* BeZnI4 (C2), Se substituting for I, 1 in 24: rVV10 (remark: doubtful: it relaxed to a cell whose proportions differ from the given one's by over 8%) M_tot per cell 1 μ_B, highest spin magnetic moment among all atomic sites 0.361 μ_B
* strontium manganese fluoride (SrMnF₅) (C2/c), O incorporated on the F sublattice (site 1 of 3), site fraction 1/20: WC (remark: not the ground state) M_tot per cell 15 μ_B, highest spin magnetic moment among all atomic sites 3.629 μ_B
* CdThNAs (R-3m), S incorporated on the N sublattice, site fraction 1/8: DFT-r2SCAN M_tot per cell 1 μ_B, highest spin magnetic moment among all atomic sites 0.061 μ_B
* calcium indium chloride (CaInCl₃) (Cmcm), neutral vacant Cl site (site 2 of 2), 30-site supercell: DFT-r2SCAN M_tot per cell 1 μ_B, highest spin magnetic moment among all atomic sites 0.146 μ_B
* orthorhombic TaLaO₄, Sc incorporated on the Ta sublattice, site fraction 1/4: DFT-r2SCAN M_tot per cell 2 μ_B, highest spin magnetic moment among all atomic sites 0.755 μ_B
* SrSiO₃ (Pm-3m), Zr incorporated on the Sr sublattice, site fraction 1/8: PBEsol+SOC (remark: doubtful: the moment doesn't fit the electron count, so bands are partly filled on this k-mesh) M_tot per cell 1.48 μ_B, highest spin magnetic moment among all atomic sites 0.990 μ_B, largest absolute orbital contribution to an atom's magnetic moment 0.106 μ_B
* stannite SnHgCu₂Se₄, Ru incorporated on the Sn sublattice, site fraction 1/5: DFT-r2SCAN M_tot per cell 0.000 μ_B, highest spin magnetic moment among all atomic sites 0.000 μ_B
* rubidium lithium titanium chloride (Rb₂LiTiCl₆) (P-3m1), neutral vacant Rb site, 30-site supercell: DFT-r2SCAN M_tot per cell 2 μ_B, highest spin magnetic moment among all atomic sites 0.594 μ_B
* ZnCdTe2 (P3m1), In substituting for Cd (site 2 of 3), 16.7% In: DFT (LDA) (remark: doubtful) M_tot per cell 0.100 μ_B, highest spin magnetic moment among all atomic sites 0.033 μ_B
* RaHfS3 (Pm), neutral Hf interstitial, 30-atom cell: TASK (remark: doubtful: the moment doesn't fit the electron count, so bands are partly filled on this k-mesh) M_tot per cell 1.194 μ_B, highest spin magnetic moment among all atomic sites 0.707 μ_B
* Ba₂OTe (P4/nmm), Sb incorporated on the Te sublattice, 25% Sb substitution: DFT-PBEsol (remark: doubtful: the moment doesn't fit the electron count, so bands are partly filled on this k-mesh) M_tot per cell 0.750 μ_B, highest spin magnetic moment among all atomic sites 0.195 μ_B
* 2H-NiBaO₃, Re incorporated on the Ni sublattice, site fraction 1/6: r2SCAN+rVV10 M_tot per cell 3 μ_B, highest spin magnetic moment among all atomic sites 1.163 μ_B
* magnesium indium chromium sulfide (Mg₂InCr₃S₈) (R-3m), Fe incorporated on the Mg sublattice, site fraction 1/4: SCAN+rVV10 (remark: not the ground state) M_tot per cell 22 μ_B, highest spin magnetic moment among all atomic sites 3.436 μ_B
* zirconium tin oxide (Zr₃SnO₈) (P-43m), Bi incorporated on the Sn sublattice, site fraction 1/4: DFT-r2SCAN M_tot per cell 1 μ_B, highest spin magnetic moment among all atomic sites 0.157 μ_B
* barium uranium zinc oxide (Ba₂UZnO₆) (Fm-3m), vanadium incorporated on the U sublattice, site fraction 1/4: DFT-PBEsol (remark: doubtful) M_tot per cell 1 μ_B
* H₂Ti₆O₁₃ (C2/m), neutral vacant Ti site (site 2 of 3), 42-site supercell: DFT (LDA) (remark: doubtful: the moment doesn't fit the electron count, so bands are partly filled on this k-mesh) M_tot per cell 2.899 μ_B, highest spin magnetic moment among all atomic sites 0.761 μ_B
* ordered GaP₀.₂₅As₀.₅Sb₀.₂₅ (Pm), neutral vacant Sb site, 32-site supercell: HSE12s (remark: doubtful) M_tot per cell 1 μ_B
* tantalum niobium oxide (TaNbO₅) (Cc), neutral vacant Nb site, 28-site supercell: DFT (LDA) M_tot per cell 3 μ_B, highest spin magnetic moment among all atomic sites 1.009 μ_B
* 6H-SiC (P63mc), Cu substituting for Si (site 1 of 3), 1 in 24: r2SCAN+rVV10 (remark: doubtful: the moment doesn't fit the electron count, so bands are partly filled on this k-mesh) M_tot per cell 1.625 μ_B, highest spin magnetic moment among all atomic sites 0.328 μ_B
* RbYIn2Cl6 (R3), neutral Y interstitial, 30-atom cell: DFT-r2SCAN M_tot per cell 0.998 μ_B, highest spin magnetic moment among all atomic sites 0.193 μ_B
* MgAl2O4 (Cmcm), Te substituting for Al, 1 in 12: DFT-r2SCAN M_tot per cell 1 μ_B
* thallium zirconium sulfide (Tl₄ZrS₄) (C2/m), Zn incorporated on the Tl sublattice (4-fold site), site fraction 1/12: optPBE-vdW (remark: doubtful: the k-mesh, or the interpolation on it, may be too coarse) M_tot per cell 0.379 μ_B, highest spin magnetic moment among all atomic sites 0.017 μ_B
* HFeO₂ (P1), Zn incorporated on the Fe sublattice (site 2 of 2), site fraction 1/16: r2SCAN+rVV10 (remark: doubtful) M_tot per cell 4 μ_B
* indium aluminum arsenide (In₅Al₂As₇) (I-4m2), Hg incorporated on the In sublattice (site 1 of 3), site fraction 1/10: DFT-HSE06 (remark: doubtful) M_tot per cell 0.000 μ_B, highest spin magnetic moment among all atomic sites 0.000 μ_B